First-principles data

Calculations on YAlN$_{2}$ (P2/m) with PET-MAD-S 1.6 (machine-learned potential) yield a Voigt–Reuss–Hill shear modulus of 115.8 GPa, an aggregate Young's modulus Y (VRH) of 284.2 GPa, a Poisson's ratio (Voigt–Reuss–Hill average) of 0.227, a longitudinal sound speed in the polycrystalline material of 7.996 km/s, an aggregate shear-wave velocity V$_{S}$ of 4.750 km/s and a Θ$_{D}$ (elastic) of 691.0 K. Calculations on K$_{2}$H$_{6}$PbO$_{6}$ (R$\bar{3}$) with r²SCAN (remark: doubtful: two programs disagree under PBEsol) yield an optical anisotropy Δn (n$_{e}$ − n$_{o}$) of 0.046. With PBEsol, we obtain for Ba$_{2}$MgB$_{2}$O$_{6}$ (R$\bar{3}$m) a calculated band-gap energy of 4.85 eV. Calculations on Sn$_{3}$Pb$_{5}$O$_{12}$ (P1) (+1% (001) biaxial strain, out-of-plane dimension fixed) with MACE-MPA-0 (machine-learned potential) yield a ΔE vs. the undeformed cell of 1.681 meV per atom and an average in-plane stress (tensile positive) of 1.689 GPa. Calculations on CaPbCdO$_{2}$ICl (Cm) with r²SCAN yield a low-frequency dielectric constant of 12.3. With LDA, we obtain for KNa$_{2}$VO$_{4}$ (I$\bar{4}$2m) (under 2.5 GPa pressure) a calculated band-gap energy of 3.81 eV. Calculations on HgZn$_{4}$Se$_{4}$Te (Imm2) with HSE06 yield a ΔE$_{f}$ of -0.69 eV/atom. With r²SCAN, we obtain for Hg3ZnTe4 (Pm) (-1.2% uniaxial strain along [100]) a min. optical phonon freq. at Γ (imag. as negative) of 12.39 cm-1.